According to RPBE on rescaled rev-vdW-DF2 geometries, Ru occupying a single Si vacancy 0.6 Å below the δ-Ni2Si(100) surface with Ni termination (b < a < c setting) (remark: the same calculation in rev-vdW-DF2 missed its lab check on pure metals; the clean slab may be magnetic) has a ΔE_sub (Ru from Ru(s), Si to Si(s)) of 2.72 eV.

At the HSE06 on r²SCAN+rVV10 geometries level, two-layer InSe in parallel orientation (lower layer AbbA, upper layer BccB) (sites labeled bottom to top, uppercase for anions and lowercase for cations) (remark: not checked against measurements) shows an average electrostatic potential at the top-layer atoms relative to the bottom-layer atoms of 0.1 mV.

According to DD-r²SCAN, interstitial Ru in monoclinic HfO2 (P21/c) (net spin 0 μB at charge 0 and 1 μB at charge -1, in a metastable form at charge -1) (remark: one charge is never the lowest (negative U); such values missed their lab check) has a vertical photoionisation energy for electron release from charge state -1 of 1.19 eV.

At the r²SCAN+rVV10 level, one Ar atom in Si36F8O68 model of FSG (SiOF) containing 7 atom % F (at rest in the lowest-energy site of one cell, centered 3.15 Å from the nearest atom of the pristine glass, shortest contact Ar–F 3.17 Å) (remark: the glass is a bond-switching model) shows a maximum guest harmonic frequency in the frozen-host approximation of 70 cm^-1, a guest harm. vib. freq. (2nd highest, glass fixed) of 60 cm^-1 and a guest harm. vib. freq. (3rd highest, glass fixed) of 30 cm^-1.

According to r²SCAN + transition-state theory with a kT/h prefactor, O-vacancy defect near the interface between Si4O5N2 and Si(001) (1.9 Å into the amorphous Si4O5N2 from interface 1, total charge +1, reaction: Si-H-Si → Si-Si + H on a nearby anion) (remark: one path at one site in one model; not checked against measurements) has a log10(k_forward [s⁻¹]), ZPE included, at 125 °C of -10.0, a log10(k_forward [s⁻¹]), ZPE included, at 400 °C of -0.4, a log10 of the backward rate constant in s⁻¹, including ZPE correction, at 125 °C of -14.5 and a log10 of the backward rate constant in s⁻¹, including ZPE correction, at 400 °C of -3.1.

At the r²SCAN + a wind-force scattering model level, the migration of a lattice Si atom into a neighboring V_Si site in Si2 Ti1 (Cmcm) (Si(4c) → Si(4c), d = 3.13 Å, jump vector (0.5, -0.19, 0) in units of a, b, c, shortest Si-Si distance 2.38 Å at the initial site and 2.51 Å at the final site, Si being the nearest neighbor at both) (remark: this method missed its lab check; the scattering model may not suit this case; its sign is often wrong in transition metals) shows a K (= Z*w·ρ, j ∥ jump direction, negative along the electron flow) of -108 μΩ·cm, an electron-wind coefficient K = Z*_wind ρ for current along a (negative for a push along the electron flow) of -101 μΩ·cm and an electron-wind coefficient K = Z*_wind ρ for current along b (negative for a push along the electron flow) of -112 μΩ·cm.

According to r²SCAN+rVV10//rev-vdW-DF2, NO adlayer on the Si-terminated MoSi2(112) surface (tetragonal phase) (A = 1.24 nm²) (remark: not checked against measurements; the surface itself rearranges; at best metastable in rev-vdW-DF2; a forced packing, past saturation) has an average binding energy per adsorbate at 10.5 per nm², with negative meaning bound of -2.29 eV.

According to HSE06 on r²SCAN geometries, an O atom (neighbours Ga at 1.87 Å (which has 5 O), Zn at 1.87 Å (4 O), Ga at 1.88 Å (3 O); 3.17 Å from the defect) at an O vacancy (charge +1; the missing O was bonded to 3 Ga; nearest metals Ga at 2.0 Å, Ga at 2.4 Å, Ga at 2.5 Å, Ga at 3.1 Å and Zn at 3.5 Å) in amorphous oxide of Ga and Zn in the atomic ratio 5:1 (remark: not checked against measurements; a learned potential made the glass; this form is never the stable one in HSE06) has a Fermi contact coupling A_iso of ¹⁷O of -62.6 MHz, an oxygen-17 principal hyperfine parameter A of smallest magnitude of -48.4 MHz, a ¹⁷O hyperfine principal value (intermediate in magnitude) of -49.1 MHz and a ¹⁷O hyperfine coupling Azz (largest-magnitude principal value) of -90.4 MHz.

According to HSE06 on r²SCAN+rVV10 geometries, Ti-doped antipolar orthorhombic Pbca HfO2 with 6.25% of the cation sites occupied by Ti (film constrained in plane to the (111) net of the polar phase, biaxially strained by +3%, own lowest-energy orientation, alloy modeled by one Hf30Ti2O64 SQS) (remark: not checked against measurements) has a computed electronic band gap (counting any defect levels) of 4.48 eV.

At the r²SCAN+rVV10//rev-vdW-DF2 level, the reaction MoOCl4(g) + CO(g) → Mo(s) + CO2(g) + 2 Cl2(g) (remark: this method missed its lab check, putting depositions too far uphill) shows a reaction energy without zero-point or thermal corrections of 3.79 eV, a free energy of reaction, ΔGr, at 200 °C and a partial pressure of 1 bar for each gas of 3.31 eV, a free energy of reaction, ΔGr, at 300 °C and a partial pressure of 1 bar for each gas of 3.21 eV and a free energy of reaction, ΔGr, at 400 °C and a partial pressure of 1 bar for each gas of 3.11 eV.

At the r2SCAN meta-GGA level, an In atom (bonded to 5 O; 3.79 Å from the defect) at an O vacancy holding two H (charge 0; as two H on metals; the missing O was bonded to 1 In, 1 Ga and 1 Zn; nearest metals Ga at 1.7 Å, Zn at 1.8 Å, In at 2.7 Å, Zn at 2.8 Å and In at 3.5 Å) in low-density a-InGaZnO4 model with ρ = 5.24 g·cm⁻³ (remark: such values missed their lab check, which had only other elements; a learned potential made the glass) shows a ¹¹⁵In C_Q of 265 MHz and a quadrupole asymmetry parameter η of 0.45.

According to RPBE//rev-vdW-DF2, the reaction Ta(CH3)3Cl2(g) + 5 SiH2I2(g) → TaSi2(s) + 5/2 SiI4(g) + 1/2 SiCl2(g) + 3 H2(g) + 3 CH4(g) + HCl(g) (remark: this method missed its lab check, putting depositions too far uphill) has a reaction energy without zero-point or thermal corrections of -2.13 eV, a free energy of reaction, ΔGr, at 200 °C and a partial pressure of 1 bar for each gas of -3.59 eV, a free energy of reaction, ΔGr, at 300 °C and a partial pressure of 1 bar for each gas of -3.91 eV and a free energy of reaction, ΔGr, at 400 °C and a partial pressure of 1 bar for each gas of -4.22 eV.

At the PBEsol ΔSCF on r²SCAN+rVV10 geometries level, a C atom (in C5HF6O2, which has no bond to the surface; bonded to H and 2 C) of reacted hexafluoroacetylacetone (enol) (split into C5HF6O2 (with no bond to the surface) and H (on N)) on amorphous Si2N2O with 1.7 NH2, 3.4 OH and 3.4 NH per nm² (coverage 0.85 per nm²) (remark: not checked against measurements; one small patch, and a learned potential made the glass; the surface is metastable, as it has a lower form; other products may be lower) shows a C 1s XPS chemical shift with respect to gaseous hfacH (C bonded to H and 2 C) of -2.79 eV.

At the scalar-relativistic CCSD(T) level, the Pd–Cd pair (neutral atoms, isolated) (zero of energy at infinitely separated atoms, lowest electronic state obtained) (remark: not checked against measurements) shows an interatomic potential at 1.5 Å of 28.60 eV, an interatomic potential at 1.6 Å of 17.94 eV, an interatomic potential at 1.8 Å of 6.406 eV, an interatomic potential at 2 Å of 1.617 eV, an interatomic potential at 2.2 Å of -0.226 eV and an interatomic potential at 2.4 Å of -0.802 eV.

At the DD-r²SCAN level, phosphorus on the germanium site in zincblende Si0.5Ge0.5 (ordered alloy, lowest-energy configuration for each charge state) (remark: not checked against measurements) shows an isotropic elastic dipole in charge state +1 with the Fermi level at the VBM (positive for lattice expansion) of -2.7 eV.

At the GGA-PBEsol level, polar orthorhombic ZrO2 (space group 29) with cation-site Ca at 3.12% and compensating O vacancies on 1.56% of the O sublattice (single-domain (001) epitaxial film at +1% in-plane biaxial strain, single Zr31CaO63 SQS, 1 ∥ long axis, 3 ∥ polarization defined relative to the fluorite phase) (remark: not checked against measurements) shows an elastic modulus C11 of 308 GPa, an elastic modulus C22 of 352 GPa, an elastic modulus C33 of 343 GPa, an elastic modulus C23 of 115 GPa, an elastic modulus C13 of 97 GPa and an elastic modulus C12 of 114 GPa.